V2Al (Cmcm) | r2SCAN+D3(BJ)-ATM | N(E) within ~0.2 eV of E_F: 0.806 states/eV per atom